We ran DFT (r2SCAN) on Ag2 Pd1 Zn6 (P-62m, hexagonal) and found that its ρλ along the worst axis is 10.3 ×10⁻¹⁶ Ω m².